{"compound": "quadruple perovskite Fe4Cu3LaO12", "method": "r2SCAN+U", "formation energy per atom [eV atom⁻¹]": -1.57}